Calculated properties

Na2Sc2USe6 [No. 12] was studied in r²SCAN+rVV10, where its magnitude of ms(U) with SOC equals 1.84 μ_B.